Simulation summary

1. LiReOs<sub>4</sub>Ir<sub>2</sub> (space group P-6m2): DFT (r2SCAN) energy of formation -0.04 eV/atom
2. LiZr3C2O2 (space group R-3m): DFT (r2SCAN) energy of formation -1.98 eV/atom